{"formula": "TbO(OH)", "sg": "P21/m", "xc": "DFT-r2SCAN", "remark": "without LO-TO splitting", "highest Γ-point phonon frequency [cm-1]": 3807}
{"formula": "BiF3", "sg": "Pnma", "case": "at 300 K", "xc": "DFT-r2SCAN", "κ_L along a [W/m-K]": 2.2, "κ_L,b [W/m-K]": 1.9, "lattice part of the thermal conductivity along c [W/m-K]": 1.4}
{"formula": "Na4HgAs2", "sg": "R-3m", "case": "at 300 K", "xc": "r²SCAN+rVV10", "phonon frequency at 50% of cumulative κ_lat (grain size 100 nm) [cm-1]": 38, "phonon frequency at 90% of cumulative κ_lat (grain size 100 nm) [cm-1]": 114}
{"formula": "La2YScO6", "sg": "P2_1/c, #14", "xc": "DFT-r2SCAN", "√⟨u_a²⟩ of Sc at 298 K [Å]": 0.065, "rms displacement of Sc along the b axis at 298 K [Å]": 0.064, "Sc c-axis RMS displacement at 298 K [Å]": 0.064, "√⟨u_a²⟩ of O at 298 K [Å]": 0.089, "rms displacement of O along the b axis at 298 K [Å]": 0.090, "O c-axis RMS displacement at 298 K [Å]": 0.093}
{"formula": "Ca3SiO", "sg": "Imma, #74", "xc": "HSE06+SOC", "intrinsic Seebeck coefficient along the a axis at 300 K [μV/K]": -150, "intrinsic Seebeck coefficient along the a axis at 600 K [μV/K]": -2, "intrinsic Seebeck coefficient along the a axis at 900 K [μV/K]": 31, "intrinsic b-axis thermopower at 300 K [μV/K]": 83, "intrinsic b-axis thermopower at 600 K [μV/K]": 93, "intrinsic b-axis thermopower at 900 K [μV/K]": 87}
{"formula": "BiF5 (bismuth pentafluoride)", "sg": "I4/m, #87", "case": "electrons", "xc": "r²SCAN+SOC", "900 K Seebeck coefficient when doped to 1e+18 carriers per cubic centimeter [μV/K]": -637, "900 K Seebeck coefficient when doped to 1e+19 carriers per cubic centimeter [μV/K]": -439, "900 K Seebeck coefficient when doped to 1e+20 carriers per cubic centimeter [μV/K]": -248, "900 K Seebeck coefficient when doped to 1e+21 carriers per cubic centimeter [μV/K]": -97}
{"formula": "Ba3SrMo4O16", "sg": "P1, #1", "xc": "DFT-r2SCAN", "remark": "signs depend on the cell's orientation", "EO coefficient r43 [pm/V]": 0.13, "EO coefficient r51 [pm/V]": -0.10, "EO coefficient r63 [pm/V]": -0.09, "EO coefficient r32 [pm/V]": 0.09, "EO coefficient r13 [pm/V]": -0.08, "EO coefficient r31 [pm/V]": -0.06}
{"formula": "Ca2Mg2CuP3", "sg": "P6_3/mmc, #194", "xc": "DFT-r2SCAN", "P c-axis RMS displacement at 298 K [Å]": 0.088, "root-mean-square displacement of phosphorus perpendicular to the c axis at 298 K [Å]": 0.079}
{"formula": "Zr4Pd2N", "sg": "Fd-3m, #227", "xc": "DFT-r2SCAN", "dω_max/dP [cm-1/GPa]": 4.6, "Grüneisen constant of the highest-frequency vibration": 1.61, "lowest mode gamma of vibrations at 50 cm-1 or higher": -0.5, "bulk modulus of elasticity [GPa]": 164}
{"formula": "CdZnS2", "sg": "Pmc2_1, #26", "case": "electrons", "xc": "r²SCAN+SOC", "300 K Seebeck coefficient when doped to 1e+18 carriers per cubic centimeter [μV/K]": -275, "300 K Seebeck coefficient when doped to 1e+19 carriers per cubic centimeter [μV/K]": -108, "300 K Seebeck coefficient when doped to 1e+20 carriers per cubic centimeter [μV/K]": -28}
{"formula": "La3NiPt2In3", "sg": "P-62m, #189", "xc": "PBEsol+SOC", "median phonon energy weighted by contribution to the resistivity at 77 K [meV]": 10}
{"formula": "AgIn5Se4S4", "sg": "P-42m, #111", "case": "holes", "xc": "r²SCAN+SOC", "remark": "The undoped crystal's own electrons and holes change the coefficient by 10 μV/K or more up to 10¹⁸ per cm³ at 600 K and up to 10¹⁹ at 900 K, and the second set's often at heavier doping and lower temperature too. Those values, of which some even have their sign reversed, hang on the gap, and on giving electrons and holes the same relaxation time. r2SCAN usually makes a gap too narrow. HSE06 gives these bands a gap of 1.21 eV", "900 K Seebeck coefficient when doped to 1e+18 carriers per cubic centimeter [μV/K]": -129, "900 K Seebeck coefficient when doped to 1e+19 carriers per cubic centimeter [μV/K]": 458, "900 K Seebeck coefficient when doped to 1e+20 carriers per cubic centimeter [μV/K]": 354, "900 K Seebeck coefficient when doped to 1e+21 carriers per cubic centimeter [μV/K]": 155}
{"formula": "FeIr2", "sg": "Cmcm, #63", "xc": "DFT-r2SCAN", "Δa/a_0 in percent at a ΔV/V_0 of 1%": 0.31, "percent change in lattice parameter b per 1% change in volume": 0.36, "percent change in lattice parameter c per 1% change in volume": 0.33}
{"formula": "YAl7N8", "sg": "Cm, #8", "xc": "DFT-r2SCAN", "C44 [GPa]": 89.0, "C55 [GPa]": 93.6, "C66 [GPa]": 93.7, "C15 [GPa]": -2.2, "C25 [GPa]": 13.2, "C35 [GPa]": 4.6}
{"formula": "CaV2O2F8", "sg": "C2/m, #12", "case": "electrons", "xc": "HSE06+SOC", "remark": "The electrons are so heavy that they may hop rather than move in bands, which the calculation assumes", "300 K Seebeck coefficient when doped to 1e+18 carriers per cubic centimeter [μV/K]": -796, "300 K Seebeck coefficient when doped to 1e+19 carriers per cubic centimeter [μV/K]": -598, "300 K Seebeck coefficient when doped to 1e+20 carriers per cubic centimeter [μV/K]": -400, "300 K Seebeck coefficient when doped to 1e+21 carriers per cubic centimeter [μV/K]": -208}
{"formula": "DyNiSb", "sg": "F-43m, #216", "xc": "DFT-r2SCAN", "remark": "signs depend on the cell's orientation", "electronic EO coefficient r41^el [pm/V]": 2.89}
{"formula": "NaY(SO4)2", "sg": "P21/m", "case": "at 300 K", "xc": "DFT-r2SCAN", "median v_g (heat carriers, highest-κ direction) [km s⁻¹]": 2.0, "median heat-carrier lifetime in the most thermally conductive direction [ps]": 4.2}
{"formula": "Zn2Si2AsP3", "sg": "C2, #5", "xc": "DFT-r2SCAN", "optical permittivity ε_opt": 9.84, "ionic dielectric constant": 1.72, "refractive index": 3.14, "birefringence": 0.025, "normal-incidence reflectivity from ε_∞": 0.267, "α_e [Å³ per formula unit]": 27.8}
{"formula": "Er2ZnS4", "sg": "Pnma", "xc": "DFT-r2SCAN", "root-mean-square displacement of Er along one axis at 0 K [Å]": 0.036, "root-mean-square displacement of Zn along one axis at 0 K [Å]": 0.049, "root-mean-square displacement of S along one axis at 0 K [Å]": 0.051}
{"formula": "AgInSe2 (silver indium selenide)", "sg": "R-3m, #166", "case": "electrons", "xc": "HSE06+SOC", "600 K Seebeck coefficient when doped to 1e+18 carriers per cubic centimeter [μV/K]": 31, "600 K Seebeck coefficient when doped to 1e+19 carriers per cubic centimeter [μV/K]": 2, "600 K Seebeck coefficient when doped to 1e+20 carriers per cubic centimeter [μV/K]": -124}
{"formula": "Ca4Cu3Zn2P5", "sg": "P6_3/mmc, #194", "xc": "HSE06+SOC", "equilibrium electron-hole pair density of the undoped crystal at 300 K [cm⁻³]": 3.4e+14, "equilibrium electron-hole pair density of the undoped crystal at 600 K [cm⁻³]": 2.7e+17, "equilibrium electron-hole pair density of the undoped crystal at 900 K [cm⁻³]": 3.3e+18}
{"formula": "BaLaON", "sg": "Pca2_1, #29", "case": "at 600 K", "xc": "DFT-r2SCAN", "100 × F_cubic/F_harmonic at classical thermal displacements": 25, "four-phonon share of heat-carrying phonon scattering in per cent": 15, "wave-like tunneling share of κ_L in percent": 14}
{"formula": "InCr2VO6", "sg": "R3, #146", "case": "at 600 K", "xc": "r²SCAN+U", "median mean free path of heat-carrying phonons [nm]": 37, "median heat-carrier speed [km s⁻¹]": 3.7, "median phonon lifetime (heat-carrying modes) [ps]": 8.3}
{"formula": "Mg3Te2Se", "sg": "Cc, #9", "case": "holes", "xc": "HSE06+SOC", "600 K Seebeck coefficient when doped to 1e+18 carriers per cubic centimeter [μV/K]": 666, "600 K Seebeck coefficient when doped to 1e+19 carriers per cubic centimeter [μV/K]": 468, "600 K Seebeck coefficient when doped to 1e+20 carriers per cubic centimeter [μV/K]": 278, "600 K Seebeck coefficient when doped to 1e+21 carriers per cubic centimeter [μV/K]": 110}